DFT results

MnWO4 (P2/c) was studied in r2SCAN+U, where its frequency of the highest phonon mode equals 883 cm-1, its maximum ωLO(Γ) equals 882 cm-1, its phonon band center equals 375 cm-1, its Debye temperature θD from the average phonon frequency equals 720 K, its widest gap in the phonon density of states equals 0 cm-1 and its energy of zero-point lattice vibrations equals 69.8 meV atom⁻¹.